Relaxed structures from a DFT study of interstitial O near the interface of HfSiO4 on Si(001)

They can include metastable forms and reference structures, such as a clean host or a free molecule. Learned potentials proposed many of the starting structures, and made any amorphous part.

A periodic cell (H4Hf19O89Si123, charge -2), relaxed in r2SCAN:
235
Lattice="10.8885 0 0 0 10.8885 0 -1.2979 0.0441 32.6726" pbc="T T T"
O 1.212 3.923 0.092
O 3.608 6.811 0.101
O 9.262 1.416 0.168
Si 4.842 5.761 0.411
Si 5.631 10.235 0.444
Si 0.259 5.217 0.451
Si 8.119 2.492 0.638
Si 7.445 8.645 0.627
Si 10.367 0.328 0.695
Si 2.55 7.917 0.721
Si 2.297 2.875 0.758
Si 9.341 4.174 1.736
Si 6.49 1.229 1.766
Si 6.461 6.863 1.786
Si 3.861 4.15 1.902
Si 3.847 9.52 1.855
Si 9.198 9.561 1.891
Si 1.054 1.403 2.05
Si 1.111 6.716 2.063
Si 5.201 2.68 3.148
Si 7.897 5.483 3.085
Si 10.568 8.163 3.224
Si 2.478 10.877 3.233
Si 7.862 0.02 3.282
Si 10.59 2.839 3.291
Si 5.132 8.141 3.275
Si 2.515 5.421 3.384
Si 6.569 4.083 4.496
Si 3.814 1.382 4.575
Si 9.23 1.421 4.601
Si 9.196 6.812 4.565
Si 1.086 9.52 4.57
Si 6.504 9.526 4.617
Si 1.089 4.097 4.685
Si 3.829 6.823 4.695
Si 10.617 0.028 5.916
Si 5.222 5.425 5.941
Si 5.151 0.02 5.957
Si 2.45 2.705 5.982
Si 7.883 2.767 5.952
Si 10.581 5.486 5.958
Si 2.429 8.193 5.984
Si 7.867 8.164 5.963
Si 1.077 1.353 7.334
Si 6.52 1.392 7.298
Si 3.825 4.092 7.298
Si 9.242 4.114 7.332
Si 1.055 6.837 7.319
Si 6.532 6.798 7.345
Si 3.791 9.56 7.339
Si 9.252 9.551 7.279
Si 7.883 0.015 8.636
Si 2.443 5.466 8.635
Si 2.433 0.015 8.714
Si -0.284 2.738 8.679
Si 5.173 2.746 8.667
Si 7.893 5.457 8.717
Si -0.292 8.204 8.666
Si 5.153 8.178 8.685
Si 3.821 1.401 10.03
Si 9.213 1.372 10.02
Si 1.104 4.113 10.015
Si 3.768 6.819 10.036
Si 9.252 6.852 10.044
Si 6.538 9.55 10.027
Si 6.508 4.094 10.063
Si 1.062 9.53 10.057
Si 5.18 0.037 11.379
Si 7.848 2.702 11.413
Si 2.491 2.785 11.382
Si -0.255 5.485 11.364
Si 5.136 5.475 11.399
Si 2.418 8.166 11.426
Si 7.881 8.193 11.415
Si -0.318 10.902 11.372
Si 1.095 1.393 12.63
Si 9.243 4.116 12.66
Si 3.824 9.561 12.715
Si 6.481 1.361 12.837
Si 3.826 4.129 12.822
Si 1.066 6.801 12.815
Si 6.485 6.835 12.76
Si 9.226 9.565 12.786
Si -0.236 2.768 13.941
Si 2.433 0.053 13.995
Si 7.845 5.403 14.034
Si -0.331 8.172 14.141
Si 5.16 8.248 14.139
Si 5.152 2.758 14.234
Si 2.462 5.476 14.205
Si 7.845 10.873 14.195
Si 9.295 1.461 15.294
Si 1.046 4.053 15.435
Si 9.076 6.83 15.412
Si 1.132 9.563 15.368
Si 3.66 1.402 15.489
Si 6.604 4.083 15.579
Si 3.837 6.882 15.55
Si 6.522 9.509 15.666
Si -0.158 0.177 16.582
Si -0.5 5.345 16.599
Si 5.617 5.892 16.703
Si 8.358 2.978 16.824
Si 2.711 8.553 16.812
Si 4.895 10.808 16.792
Si 1.997 2.441 16.896
Si 7.32 7.561 16.878
O 9.357 4.23 17.234
O 0.892 1.25 17.287
O 3.852 9.648 17.419
H 9.97 10.319 17.611
O 0.293 6.274 17.651
O 5.353 0.827 18.077
O 8.202 2.047 18.107
H 5.25 5.527 18.092
O 2.013 8.29 18.252
O 2.334 2.964 18.37
O 7.641 7.56 18.473
Hf 0.541 7.265 19.332
O 3.126 0.638 19.534
Si 4.749 1.011 19.571
O -0.342 0.506 19.829
O 9.874 8.625 19.823
Hf 8.806 1.738 20.025
O 9.811 5.932 19.973
O 4.133 7.758 19.953
Hf 3.147 9.452 19.968
Hf 1.469 2.085 20.05
O -0.147 3.28 20.14
O 5.036 2.467 20.187
O 4.293 5.07 20.172
O 7.442 0.403 20.27
O 1.925 6.325 20.295
O 8.288 3.714 20.354
Hf 8.239 7.328 20.371
O 1.214 9.233 20.354
O 5.147 10.544 20.442
Si -0.279 9.922 20.634
Si 9.685 4.425 20.68
Si 3.512 6.418 20.658
Si 4.199 3.659 20.969
O 2.666 3.217 21.075
O 7.544 9.004 21.247
Si 6.568 10.37 21.41
O 7.008 6.265 21.64
O 1.471 0.901 21.786
O 3.182 9.726 22.04
O 9.12 1.789 22.11
O -0.694 10.087 22.126
O 9.909 4.763 22.248
O 3.666 6.635 22.232
O 9.258 7.372 22.345
O 4.852 3.945 22.448
O 6.775 0.568 22.622
O 5.698 9.23 22.6
Si 2.668 0.277 22.709
O 3.867 1.321 22.885
Si 7.866 1.655 23.15
Si 9.633 6.032 23.209
Hf 7.325 8.025 23.184
Hf 6.484 5.092 23.309
O 7.043 3.038 23.43
Hf 4.107 8.194 23.36
Hf -0.138 0.827 23.527
O 5.716 6.971 23.914
O 8.215 5.868 24.025
O 2.073 7.951 24.017
Hf 4.696 2.62 24.119
O 1.941 10.794 24.092
O 0.452 2.394 24.176
O 0.009 6.197 24.172
O 8.682 0.984 24.395
O 7.83 9.065 24.703
Si 1.326 6.784 24.88
O 5.665 1.207 25.057
O -0.226 10.13 25.083
O 5.647 4.449 25.182
O 2.42 5.62 25.198
O 3.968 9.152 25.23
O 3.216 3.105 25.342
Hf 1.634 9.457 25.662
Hf 8.825 10.338 25.77
Si 2.561 4.326 26.162
O 0.946 7.657 26.191
Si 5.878 1.061 26.623
Si 4.515 9.23 26.744
O 1.118 4.207 26.933
O 7.407 0.633 26.99
O 9.812 1.14 26.994
O 5.684 8.166 27.127
O 5.009 10.71 27.15
Hf 5.711 4.411 27.169
O 5.631 2.485 27.316
O 1.27 10.588 27.291
O 8.95 9.188 27.423
O 3.593 4.615 27.451
O 7.626 4.707 27.742
O 3.206 9.002 27.65
Si 0.22 0.732 27.81
O 1.123 1.977 28.423
Hf 8.416 1.051 28.695
O 5.206 6.12 28.674
Si 5.821 7.628 28.671
Hf 0.609 4.058 28.753
O 9.571 3.192 28.893
Si 8.476 8.876 28.915
Si 8.648 4.581 28.982
O 7.407 7.647 29.046
O 3.53 0.81 29.123
O -0.919 5.596 29.061
O -0.573 0.259 29.195
O 7.859 10.235 29.539
Si 2.294 1.666 29.606
O 5.237 3.765 29.591
O 1.622 5.692 29.637
Hf 3.365 9.717 29.639
Hf 3.689 5.015 29.658
O 4.949 8.525 29.683
O 7.191 2.046 29.82
O -1.067 8.48 29.816
O 2.401 3.284 29.902
O 1.621 8.737 29.969
O 7.728 4.534 30.335
Si 6.558 3.377 30.434
Hf 0.181 6.985 30.371
O 1.55 0.674 30.666
Hf 0.205 10.077 30.737
O 3.975 5.378 31.578
O 3.847 10.245 31.585
O -0.949 6.08 31.727
H 6.584 8.287 31.937
O 6.135 3.188 31.984
O 0.388 8.396 32.078
O -1.03 10.756 32.069
H 1.709 2.214 32.348

A periodic cell (H4Hf19O89Si123, charge -2), relaxed in r2SCAN:
235
Lattice="10.8885 0 0 0 10.8885 0 -1.2979 0.0441 32.6726" pbc="T T T"
O 1.207 3.957 0.069
O 9.3 1.394 0.16
O 3.689 6.842 0.192
Si 4.877 5.742 0.42
Si 5.625 10.241 0.425
Si 0.235 5.235 0.463
Si 8.142 2.468 0.618
Si 7.447 8.657 0.631
Si 2.567 7.921 0.704
Si 10.381 0.329 0.797
Si 2.265 2.889 0.757
Si 9.34 4.164 1.743
Si 6.502 1.225 1.762
Si 6.484 6.86 1.791
Si 3.838 9.54 1.843
Si 3.859 4.142 1.897
Si 9.172 9.569 1.94
Si 1.043 1.456 2.113
Si 1.119 6.731 2.058
Si 5.208 2.68 3.141
Si 7.913 5.487 3.094
Si 2.486 0.012 3.238
Si 10.575 8.169 3.233
Si 7.842 0.027 3.312
Si 10.579 2.874 3.337
Si 5.134 8.153 3.259
Si 2.52 5.429 3.379
Si 6.574 4.088 4.495
Si 3.83 1.389 4.584
Si 9.227 1.428 4.619
Si 9.213 6.813 4.576
Si 1.096 9.533 4.57
Si 6.493 9.525 4.632
Si 1.098 4.123 4.706
Si 3.838 6.831 4.686
Si 10.626 0.036 5.921
Si 5.231 5.433 5.937
Si 5.155 0.025 5.973
Si 2.462 2.716 5.985
Si 7.883 2.776 5.963
Si 10.595 5.501 5.981
Si 2.44 8.201 5.981
Si 7.876 8.168 5.965
Si 1.091 1.36 7.336
Si 6.53 1.396 7.308
Si 3.839 4.101 7.3
Si 9.253 4.119 7.339
Si 6.545 6.8 7.346
Si 1.073 6.85 7.329
Si 3.798 9.562 7.348
Si 9.264 9.554 7.28
Si 7.9 0.02 8.64
Si 2.461 5.473 8.639
Si 2.444 0.02 8.719
Si -0.269 2.743 8.683
Si 5.185 2.753 8.671
Si 7.906 5.462 8.722
Si -0.277 8.213 8.671
Si 5.168 8.18 8.688
Si 3.838 1.404 10.032
Si 9.233 1.373 10.023
Si 1.123 4.117 10.015
Si 3.789 6.82 10.041
Si 9.27 6.855 10.045
Si 6.558 9.551 10.028
Si 6.526 4.096 10.066
Si 1.078 9.534 10.062
Si 5.201 0.04 11.377
Si 7.868 2.704 11.414
Si 2.51 2.788 11.382
Si -0.234 5.489 11.364
Si 5.159 5.476 11.404
Si 2.438 8.17 11.427
Si 7.903 8.195 11.417
Si -0.3 10.902 11.377
Si 1.119 1.389 12.628
Si 9.266 4.118 12.657
Si 3.849 9.561 12.712
Si 6.505 1.359 12.837
Si 3.849 4.128 12.822
Si 1.088 6.804 12.816
Si 6.513 6.833 12.761
Si 9.248 9.563 12.792
Si -0.213 2.763 13.93
Si 2.462 0.052 13.993
Si 7.876 5.405 14.038
Si -0.304 8.175 14.148
Si 5.187 8.247 14.134
Si 5.177 2.755 14.232
Si 2.488 5.479 14.2
Si 7.866 10.869 14.199
Si 9.326 1.455 15.29
Si 1.077 4.042 15.416
Si 9.11 6.829 15.423
Si 1.168 9.565 15.372
Si 3.694 1.391 15.491
Si 3.872 6.879 15.545
Si 6.629 4.08 15.574
Si 6.547 9.496 15.669
Si -0.116 0.186 16.58
Si -0.469 5.319 16.582
Si 5.647 5.887 16.702
Si 8.385 2.974 16.806
Si 2.748 8.543 16.806
Si 4.925 10.794 16.798
Si 2.034 2.441 16.878
Si 7.349 7.553 16.885
O 9.385 4.219 17.234
O 0.924 1.263 17.31
O 3.871 9.649 17.463
H 10.003 10.329 17.604
O 0.351 6.204 17.658
O 5.401 0.804 18.084
O 8.242 2.06 18.111
H 5.276 5.521 18.088
O 2.056 8.249 18.247
O 2.39 2.973 18.355
O 7.663 7.551 18.485
Hf 0.606 7.195 19.312
O 3.193 0.648 19.584
Si 4.826 1.004 19.585
O 9.941 8.596 19.746
O -0.285 0.475 19.817
O 4.208 7.744 19.919
Hf 3.233 9.433 19.93
Hf 8.875 1.74 19.991
Hf 1.566 2.124 20.024
O 9.855 5.909 19.996
O 5.133 2.467 20.164
O -0.056 3.297 20.162
O 4.381 5.059 20.168
O 7.527 0.419 20.297
O 2.009 6.293 20.282
O 1.295 9.227 20.33
O 8.376 3.671 20.449
Hf 8.261 7.308 20.381
Si -0.203 9.867 20.498
O 5.236 10.552 20.466
Si 3.598 6.407 20.644
Si 9.764 4.421 20.731
Si 4.318 3.652 20.968
O 2.773 3.206 21.077
O 7.636 9.02 21.261
Si 6.654 10.381 21.456
O 7.07 6.263 21.626
O 1.46 0.949 21.847
O 3.215 9.723 22.019
O 9.379 1.684 22.099
O -0.592 9.934 22.055
O 3.756 6.652 22.206
O -0.871 4.781 22.299
O 9.33 7.394 22.303
O 5.006 3.91 22.428
O 5.78 9.273 22.612
Si 2.738 0.283 22.679
O 6.974 0.588 22.653
O 3.929 1.313 22.842
Si 8.092 1.664 23.152
Si 9.705 6.094 23.216
Hf 7.403 8.043 23.213
Hf -0.113 0.382 23.349
O 7.378 3.097 23.392
Hf 6.595 5.052 23.355
Hf 4.198 8.181 23.38
O 5.788 6.994 23.922
O 8.283 5.957 24.023
O 1.903 10.821 24.021
Hf 4.757 2.623 24.137
O 0.027 6.328 24.203
O 2.267 7.796 24.153
O 9.001 0.981 24.35
O 7.932 9.187 24.634
O -0.165 9.975 24.937
O 5.78 1.221 25.009
Si 1.379 6.696 25.011
O 5.728 4.422 25.119
O 2.182 5.317 25.248
O 4.023 9.308 25.171
O 3.373 3.104 25.314
Hf 1.809 9.424 25.729
Hf 8.967 10.289 25.89
O 1.12 2.642 25.953
Si 2.235 3.979 26.247
O 1.04 7.658 26.272
Si 6.03 1.062 26.577
Si 4.536 9.331 26.717
O 1.481 0.13 26.841
O 7.57 0.655 26.847
O -0.926 1.087 26.975
Si 0.639 1.474 26.959
O 5.564 8.137 27.074
Hf 5.543 4.38 27.165
O 5.153 10.739 27.15
O 5.78 2.472 27.29
O 1.009 4.597 27.318
O 8.95 9.019 27.392
O 3.438 4.312 27.498
O 3.13 9.185 27.507
O 7.43 4.869 27.729
O 1.007 2.093 28.472
O 4.993 6.111 28.593
Si 5.658 7.609 28.634
Hf 8.497 1.19 28.687
O 9.387 3.322 28.778
Si 8.48 4.709 28.944
Si 8.329 8.902 28.885
O 3.427 0.87 29.005
Hf 0.443 4.139 29.007
O 7.239 7.672 29.037
O -1.086 5.706 29.127
O 7.674 10.303 29.273
O -0.858 0.563 29.647
Si 2.197 1.691 29.583
O 5.162 3.756 29.585
O 4.739 8.522 29.585
Hf 3.224 9.818 29.648
Hf 3.558 4.953 29.677
O 7.17 2.068 29.832
O 1.463 8.855 29.811
O 1.515 5.745 29.874
O 9.63 8.579 29.881
O 2.308 3.274 30.044
O 7.598 4.598 30.317
Si 6.496 3.379 30.424
Hf 0.04 7.077 30.385
O 1.598 0.617 30.645
Hf 0.07 10.181 30.71
O 3.972 5.349 31.585
O 3.85 10.261 31.563
O -1.063 6.127 31.767
H 6.61 8.307 31.945
O 6.12 3.171 31.992
O 0.458 8.341 32.022
H 1.64 2.168 32.364
O -0.879 10.603 32.364

A periodic cell (H4Hf19O89Si123), relaxed in r2SCAN:
235
Lattice="10.8885 0 0 0 10.8885 0 -1.2979 0.0441 32.6726" pbc="T T T"
O 9.251 1.445 0.145
O 1.214 3.941 0.064
O 3.599 6.821 0.058
Si 4.836 5.782 0.429
Si 5.639 10.257 0.443
Si 0.268 5.234 0.456
Si 8.112 2.521 0.634
Si 7.444 8.661 0.618
Si 10.358 0.363 0.686
Si 2.291 2.889 0.744
Si 2.567 7.935 0.727
Si 9.341 4.196 1.732
Si 6.49 1.251 1.761
Si 6.461 6.884 1.787
Si 3.855 4.159 1.896
Si 3.858 9.539 1.854
Si 9.201 9.579 1.875
Si 1.051 1.421 2.044
Si 1.119 6.736 2.061
Si 5.2 2.695 3.147
Si 7.897 5.5 3.085
Si 2.476 0.004 3.227
Si 10.568 8.182 3.218
Si 7.866 0.035 3.273
Si 10.59 2.856 3.288
Si 5.137 8.159 3.279
Si 2.518 5.436 3.383
Si 6.571 4.096 4.495
Si 3.814 1.395 4.573
Si 9.233 1.434 4.598
Si 9.199 6.828 4.562
Si 1.089 9.534 4.567
Si 6.511 9.543 4.617
Si 1.09 4.111 4.683
Si 3.833 6.836 4.695
Si 10.62 0.041 5.915
Si 5.225 5.436 5.941
Si 5.152 0.033 5.956
Si 2.45 2.717 5.981
Si 7.884 2.778 5.951
Si 10.582 5.498 5.957
Si 2.43 8.204 5.984
Si 7.871 8.178 5.963
Si 1.08 1.364 7.335
Si 6.523 1.402 7.298
Si 3.828 4.102 7.298
Si 9.244 4.123 7.331
Si 1.058 6.845 7.318
Si 6.536 6.808 7.345
Si 3.794 9.569 7.339
Si 9.257 9.562 7.279
Si 7.886 0.024 8.637
Si 2.445 5.473 8.636
Si 2.436 0.023 8.715
Si -0.283 2.747 8.682
Si 5.175 2.755 8.667
Si 7.896 5.465 8.718
Si -0.289 8.211 8.666
Si 5.156 8.185 8.687
Si 3.827 1.407 10.031
Si 9.216 1.378 10.023
Si 1.107 4.12 10.018
Si 3.772 6.823 10.039
Si 9.256 6.859 10.045
Si 6.544 9.556 10.03
Si 6.512 4.099 10.064
Si 1.065 9.534 10.057
Si 5.186 0.042 11.381
Si 7.849 2.706 11.416
Si 2.493 2.786 11.382
Si -0.252 5.494 11.369
Si 5.139 5.477 11.403
Si 2.421 8.171 11.428
Si 7.887 8.197 11.419
Si -0.319 10.901 11.374
Si 1.1 1.386 12.628
Si 9.246 4.121 12.659
Si 3.829 9.563 12.716
Si 6.487 1.36 12.845
Si 3.828 4.128 12.825
Si 1.068 6.811 12.823
Si 6.492 6.837 12.762
Si 9.23 9.566 12.799
Si -0.234 2.761 13.929
Si 2.437 0.047 14
Si 7.85 5.405 14.038
Si 5.166 8.252 14.139
Si 5.15 2.751 14.238
Si 2.465 5.48 14.202
Si -0.324 8.18 14.163
Si 7.847 10.87 14.211
Si 9.314 1.456 15.299
Si 1.049 4.044 15.418
Si 9.082 6.829 15.427
Si 1.147 9.572 15.401
Si 3.661 1.386 15.502
Si 3.852 6.877 15.546
Si 6.599 4.08 15.574
Si 6.516 9.502 15.685
Si -0.132 0.201 16.611
Si -0.506 5.311 16.581
Si 5.618 5.88 16.712
Si 8.353 2.975 16.798
Si 2.731 8.53 16.82
Si 4.889 10.797 16.823
Si 2.008 2.453 16.886
Si 7.315 7.548 16.882
O 9.355 4.212 17.249
O 0.896 1.28 17.38
O 3.842 9.644 17.523
H 9.98 10.339 17.627
O 0.309 6.195 17.671
O 5.342 0.831 18.106
O 8.194 2.058 18.108
H 5.246 5.527 18.104
O 2.063 8.211 18.281
O 2.37 2.997 18.365
O 7.619 7.537 18.496
Hf 0.559 7.182 19.311
O 3.129 0.648 19.609
Si 4.76 1.008 19.601
O -0.347 0.462 19.844
O 9.884 8.568 19.782
Hf 3.174 9.42 19.884
Hf 8.81 1.735 19.969
Hf 1.497 2.103 19.969
O 9.794 5.889 20.008
O -0.143 3.26 20.143
O 4.128 7.735 20.095
O 5.065 2.453 20.229
O 4.297 5.051 20.244
O 7.489 0.382 20.285
O 1.912 6.262 20.33
O 1.242 9.229 20.326
Hf 8.218 7.283 20.361
O 8.299 3.653 20.463
Si -0.258 9.852 20.511
O 5.177 10.533 20.455
Si 9.697 4.394 20.724
Si 3.485 6.372 20.737
Si 4.214 3.626 21.013
O 2.674 3.171 21.085
O 7.571 8.98 21.262
Si 6.598 10.352 21.416
O 7.003 6.233 21.654
O 1.38 0.964 21.875
O 3.142 9.76 22.039
O 9.29 1.677 22.128
O -0.642 9.917 22.076
O 9.958 4.733 22.298
O 3.585 6.574 22.32
O 9.258 7.354 22.35
O 4.873 3.897 22.492
O 6.892 0.537 22.636
O 5.704 9.229 22.596
Si 2.664 0.309 22.696
O 3.89 1.311 22.872
Si 7.975 1.639 23.146
Si 9.626 6.028 23.224
Hf 7.31 7.998 23.187
Hf -0.196 0.417 23.313
Hf 6.478 5.057 23.318
Hf 4.088 8.202 23.316
O 7.21 3.051 23.383
O 5.701 6.957 23.905
O 8.212 5.859 24.039
O 2.021 8.06 23.987
O 1.848 0.048 24.085
Hf 4.761 2.536 24.174
O 0.004 6.208 24.197
O 8.877 0.968 24.364
O 7.859 9.095 24.664
Si 1.285 6.905 24.866
O 5.933 1.214 25.002
O 2.842 3.353 25.047
O -0.22 10.053 24.953
O 5.614 4.346 25.182
O 2.429 5.796 25.233
O 3.956 9.198 25.167
O 3.459 2.165 25.699
Hf 1.746 9.497 25.719
Hf 8.872 10.272 25.81
Si 2.503 4.528 26.21
O 0.924 7.757 26.19
Si 5.996 1.048 26.583
Si 4.519 9.288 26.692
O 1.07 4.338 26.94
O 7.466 0.499 26.994
O 9.815 1.188 26.962
O 4.999 10.779 27.044
O 5.666 8.21 27.075
Hf 5.755 4.385 27.206
O 1.194 10.645 27.238
O 5.867 2.46 27.327
O 3.617 4.555 27.389
O 9.024 9.117 27.415
O 3.159 9.111 27.535
O 7.654 4.777 27.731
Si 0.198 0.8 27.825
O 1.134 2.037 28.393
O 5.173 6.149 28.618
Si 5.802 7.655 28.62
Hf 8.404 1.081 28.708
Hf 0.609 4.109 28.793
O 9.58 3.235 28.882
Si 8.494 8.865 28.911
Si 8.664 4.631 28.985
O 7.386 7.666 29.004
O 3.558 0.853 29.066
O -0.896 5.633 29.073
O -0.587 0.323 29.198
O 5.279 3.801 29.529
O 7.871 10.24 29.489
Si 2.324 1.702 29.564
O 1.653 5.725 29.633
O 4.909 8.564 29.596
Hf 3.706 5.043 29.701
Hf 3.355 9.784 29.666
O -1.067 8.501 29.838
O 7.209 2.062 29.855
O 2.427 3.315 29.887
O 1.626 8.774 29.937
O 7.735 4.568 30.324
Si 6.571 3.407 30.439
Hf 0.213 7.029 30.409
O 1.587 0.674 30.593
Hf 0.202 10.109 30.744
O 3.995 5.393 31.582
O 3.857 10.27 31.566
O -0.922 6.109 31.728
H 6.569 8.3 31.921
O 6.12 3.228 31.974
O -1.033 10.813 32.044
O 0.414 8.446 32.072
H 1.696 2.227 32.326

A periodic cell (H4Hf19O89Si123), relaxed in r2SCAN:
235
Lattice="10.8885 0 0 0 10.8885 0 -1.2979 0.0441 32.6726" pbc="T T T"
O 9.251 1.444 0.145
O 1.214 3.94 0.063
O 3.599 6.82 0.057
Si 4.836 5.781 0.429
Si 5.639 10.256 0.443
Si 0.268 5.233 0.456
Si 8.112 2.52 0.633
Si 7.444 8.66 0.617
Si 10.358 0.362 0.685
Si 2.291 2.888 0.744
Si 2.567 7.934 0.727
Si 9.341 4.195 1.732
Si 6.491 1.25 1.761
Si 6.461 6.883 1.787
Si 3.855 4.158 1.896
Si 3.858 9.538 1.853
Si 9.201 9.578 1.875
Si 1.051 1.42 2.043
Si 1.119 6.735 2.061
Si 5.2 2.694 3.147
Si 7.897 5.499 3.085
Si 10.568 8.182 3.217
Si 2.476 10.892 3.227
Si 7.866 0.034 3.273
Si 10.59 2.855 3.288
Si 5.137 8.158 3.279
Si 2.518 5.434 3.383
Si 6.571 4.096 4.495
Si 3.814 1.394 4.573
Si 9.233 1.433 4.598
Si 9.199 6.828 4.562
Si 1.089 9.533 4.567
Si 6.511 9.542 4.617
Si 1.09 4.11 4.683
Si 3.833 6.835 4.695
Si 10.62 0.04 5.915
Si 5.225 5.436 5.941
Si 5.152 0.032 5.955
Si 2.451 2.717 5.98
Si 7.884 2.777 5.95
Si 10.582 5.497 5.956
Si 2.43 8.204 5.983
Si 7.871 8.177 5.963
Si 1.08 1.363 7.335
Si 6.523 1.401 7.298
Si 3.828 4.101 7.297
Si 9.245 4.123 7.33
Si 1.058 6.844 7.318
Si 6.536 6.807 7.345
Si 3.795 9.568 7.339
Si 9.257 9.561 7.279
Si 7.886 0.023 8.637
Si 2.446 5.472 8.636
Si 2.436 0.022 8.715
Si -0.282 2.746 8.681
Si 5.175 2.754 8.666
Si 7.896 5.464 8.718
Si -0.289 8.21 8.665
Si 5.156 8.184 8.687
Si 3.827 1.406 10.031
Si 9.216 1.377 10.022
Si 1.107 4.119 10.018
Si 3.772 6.822 10.038
Si 9.256 6.858 10.045
Si 6.544 9.555 10.029
Si 6.512 4.099 10.064
Si 1.065 9.533 10.057
Si 5.186 0.041 11.381
Si 7.849 2.705 11.416
Si 2.493 2.785 11.382
Si -0.252 5.493 11.368
Si 5.14 5.476 11.403
Si 2.421 8.17 11.428
Si 7.887 8.196 11.419
Si -0.319 10.9 11.374
Si 1.101 1.385 12.628
Si 9.246 4.12 12.659
Si 3.83 9.562 12.716
Si 6.487 1.36 12.844
Si 3.828 4.127 12.824
Si 1.068 6.81 12.822
Si 6.492 6.837 12.761
Si 9.23 9.565 12.799
Si -0.234 2.76 13.928
Si 2.437 0.046 14
Si 7.85 5.404 14.038
Si 5.166 8.251 14.139
Si 5.15 2.75 14.238
Si 2.465 5.479 14.201
Si -0.324 8.18 14.163
Si 7.847 10.87 14.211
Si 9.314 1.455 15.298
Si 1.049 4.043 15.417
Si 9.082 6.828 15.427
Si 1.148 9.571 15.4
Si 3.661 1.385 15.502
Si 3.852 6.876 15.546
Si 6.6 4.079 15.573
Si 6.517 9.501 15.685
Si -0.131 0.2 16.611
Si -0.506 5.31 16.581
Si 5.618 5.879 16.711
Si 8.353 2.974 16.798
Si 2.731 8.529 16.819
Si 4.889 10.796 16.822
Si 2.008 2.452 16.886
Si 7.315 7.548 16.881
O 9.355 4.211 17.249
O 0.895 1.28 17.38
O 3.842 9.643 17.523
H 9.98 10.338 17.626
O 0.309 6.194 17.671
O 5.342 0.83 18.106
O 8.194 2.057 18.107
H 5.245 5.526 18.104
O 2.063 8.21 18.281
O 2.371 2.995 18.365
O 7.619 7.536 18.495
Hf 0.56 7.181 19.311
O 3.13 0.647 19.609
Si 4.761 1.007 19.601
O -0.346 0.46 19.844
O 9.884 8.567 19.781
Hf 3.174 9.419 19.883
Hf 8.811 1.733 19.968
Hf 1.498 2.102 19.968
O 9.794 5.888 20.007
O -0.143 3.259 20.142
O 4.129 7.734 20.094
O 5.066 2.452 20.229
O 4.298 5.05 20.245
O 7.49 0.381 20.285
O 1.913 6.261 20.329
O 1.243 9.228 20.326
Hf 8.218 7.282 20.361
O 8.299 3.652 20.463
Si -0.257 9.851 20.51
O 5.178 10.533 20.455
Si 9.698 4.392 20.723
Si 3.485 6.372 20.736
Si 4.214 3.625 21.013
O 2.674 3.17 21.085
O 7.572 8.979 21.262
Si 6.599 10.351 21.416
O 7.004 6.232 21.654
O 1.381 0.963 21.874
O 3.143 9.759 22.038
O 9.291 1.676 22.127
O -0.641 9.916 22.076
O 9.957 4.732 22.297
O 3.585 6.573 22.32
O 9.258 7.353 22.35
O 4.874 3.895 22.492
O 6.893 0.537 22.635
O 5.705 9.229 22.596
Si 2.665 0.308 22.696
O 3.89 1.31 22.872
Si 7.976 1.639 23.145
Si 9.627 6.027 23.224
Hf 7.311 7.996 23.187
Hf -0.195 0.416 23.312
Hf 6.479 5.055 23.318
Hf 4.089 8.201 23.316
O 7.212 3.051 23.382
O 5.701 6.956 23.905
O 8.212 5.859 24.039
O 2.022 8.059 23.986
O 1.849 0.046 24.085
Hf 4.76 2.536 24.175
O 0.005 6.206 24.196
O 8.878 0.968 24.363
O 7.86 9.095 24.663
Si 1.286 6.904 24.866
O 5.933 1.214 25.002
O 2.842 3.353 25.047
O -0.22 10.053 24.953
O 5.614 4.345 25.182
O 2.43 5.796 25.233
O 3.958 9.198 25.166
O 3.457 2.163 25.699
Hf 1.746 9.496 25.719
Hf 8.873 10.272 25.81
Si 2.503 4.527 26.211
O 0.924 7.757 26.189
Si 5.996 1.047 26.583
Si 4.52 9.286 26.691
O 1.069 4.338 26.94
O 7.467 0.5 26.993
O 9.816 1.187 26.962
O 5.001 10.777 27.043
O 5.667 8.208 27.074
Hf 5.755 4.385 27.206
O 1.195 10.644 27.238
O 5.866 2.459 27.327
O 3.617 4.554 27.39
O 9.024 9.117 27.414
O 3.16 9.11 27.535
O 7.654 4.775 27.731
Si 0.199 0.799 27.824
O 1.135 2.036 28.392
O 5.174 6.148 28.617
Si 5.802 7.654 28.619
Hf 8.405 1.08 28.708
Hf 0.61 4.108 28.794
O 9.581 3.234 28.882
Si 8.494 8.864 28.91
Si 8.664 4.629 28.985
O 7.387 7.665 29.004
O 3.559 0.852 29.065
O -0.896 5.631 29.073
O -0.586 0.321 29.197
O 5.279 3.8 29.529
O 7.872 10.239 29.489
Si 2.325 1.701 29.564
O 1.653 5.724 29.633
O 4.91 8.563 29.596
Hf 3.706 5.043 29.701
Hf 3.356 9.783 29.666
O -1.067 8.5 29.838
O 7.209 2.061 29.854
O 2.428 3.314 29.887
O 1.626 8.773 29.937
O 7.735 4.567 30.324
Si 6.571 3.406 30.439
Hf 0.213 7.028 30.409
O 1.588 0.672 30.593
Hf 0.202 10.108 30.743
O 3.995 5.392 31.583
O 3.857 10.269 31.566
O -0.922 6.109 31.728
H 6.569 8.299 31.921
O 6.12 3.227 31.974
O -1.033 10.812 32.043
O 0.414 8.445 32.072
H 1.696 2.225 32.326
